Simulation summary

[LDA] VF4, point defect Mo(V) in a sheet, 1 in 4: computed maximum bandgap in the neighbourhood of the Fermi energy = 2.906 eV, computed energy gap between occupied and unoccupied states = 0.000 eV
[HSE06@PBE] BiInSe3, sheet: computed maximum bandgap in the neighbourhood of the Fermi energy = 1.708 eV, computed energy gap between occupied and unoccupied states = 1.708 eV
[PBEsol] SiGe5N8 (space group Pm, No. 6), point defect Si(Ge)^{0} (site 2 of 5), 28-atom cell: computed maximum bandgap in the neighbourhood of the Fermi energy = 2.569 eV, computed energy gap between occupied and unoccupied states = 2.569 eV
[PBEsol] Ge3N4 (space group I-43d, No. 220), point defect V(N)^{0}, 28-atom cell (remark: doubtful): computed maximum bandgap in the neighbourhood of the Fermi energy = 1.051 eV
[mBJ] Sn3Si3N8 (space group P-6, No. 174), point defect O(N) (next to 3 Si), 1 in 16: computed maximum bandgap in the neighbourhood of the Fermi energy = 1.973 eV, computed energy gap between occupied and unoccupied states = 0.000 eV
[PBE] LiH (space group Fm-3m, No. 225), point defect Ga(Li), 1 in 27: computed maximum bandgap in the neighbourhood of the Fermi energy = 1.505 eV, computed energy gap between occupied and unoccupied states = 0.882 eV
[r²SCAN] Mg2SnS3 (space group P-3m1, No. 164), point defect Br(S) (next to 3 Mg and 3 Sn), 1 in 27: computed maximum bandgap in the neighbourhood of the Fermi energy = 0.464 eV, computed energy gap between occupied and unoccupied states = 0.184 eV
[PBEsol] Sc2InGaO6 (space group R3, No. 146), point defect V(Ga)^{0}, 40-atom cell: computed maximum bandgap in the neighbourhood of the Fermi energy = 3.178 eV, computed energy gap between occupied and unoccupied states = 0.022 eV
[PBE] HfZrGe2O8 (space group I-4, No. 82), point defect Si(Ge) (site 2 of 2), 1 in 4: computed maximum bandgap in the neighbourhood of the Fermi energy = 3.972 eV, computed energy gap between occupied and unoccupied states = 3.972 eV
[PBEsol] RbCl (space group Cmmm, No. 65), under -1.2% of biaxial strain in the (110) plane: computed maximum bandgap in the neighbourhood of the Fermi energy = 5.003 eV, computed energy gap between occupied and unoccupied states = 5.003 eV [observed: unstrained RbCl (Fm-3m): band gap 8.3 eV]
[HSE06] In5GaSe6, nanosheet: computed maximum bandgap in the neighbourhood of the Fermi energy = 2.282 eV, computed energy gap between occupied and unoccupied states = 2.282 eV
[WC] YSc2N3 (space group C2/m, No. 12), point defect V(Sc)^{0} (site 1 of 3), 24-atom cell (remark: doubtful: the moment doesn't fit the electron count, so bands are partly filled on this k-mesh): computed maximum bandgap in the neighbourhood of the Fermi energy = 0.321 eV, computed energy gap between occupied and unoccupied states = 0.000 eV